DFT results

* Rb24Se37Th12 [#1]: r2SCAN+rVV10 ρ 5.16 g/cc, formation energy with respect to competing phases 17 meV per atom, cohesive energy 4.47 eV atom⁻¹
* GaAl(H2S)BrCl5·H2O [#1]: r2SCAN+rVV10 ρ 2.30 g/cc, cohesive energy 3.34 eV atom⁻¹
* Pr2Pt2O7 [Fd-3m]: r2SCAN+rVV10 ρ 9.11 g/cc, formation energy with respect to competing phases -41 meV per atom
* BaPtH3 [I4/mmm]: r2SCAN+rVV10 ρ 8.29 g/cc, cohesive energy 3.73 eV atom⁻¹
* GeI2Sb4Te6 [#20]: r2SCAN ρ 5.60 g/cc, formation energy with respect to competing phases 36 meV per atom, cohesive energy 2.47 eV atom⁻¹
* GaGeLaO5 [#15]: r2SCAN ρ 6.02 g/cc, formation energy with respect to competing phases 20 meV per atom, cohesive energy 5.67 eV atom⁻¹
* Pt9Sc2Ta [#123]: r2SCAN ρ 17.85 g/cc, formation energy with respect to competing phases -7 meV per atom, cohesive energy 6.59 eV atom⁻¹, Fermi-level density of states 0.32 per eV per atom
* GaSeSi [#166]: r2SCAN+rVV10 ρ 4.22 g/cc, formation energy with respect to competing phases 4 meV per atom, cohesive energy 3.96 eV atom⁻¹